{"formula": "substitutional fluorine impurity (F_O) in amorphous InGaZnO4 prepared by melt quenching at 270 K/ps", "case": "in place of O that was bonded to Ga at 1.88 and 1.91 Å, Zn at 2.09 Å and In at 2.28 Å, Fermi energy at the conduction band edge, with respect to ½F2 and ½O2", "xc": "HSE06 (relaxed in HSE06)", "remark": "a learned potential made the glass; not checked against measurements; one site in one model; may include the glass's own relaxation", "formation energy in charge state +1 [eV]": -0.57}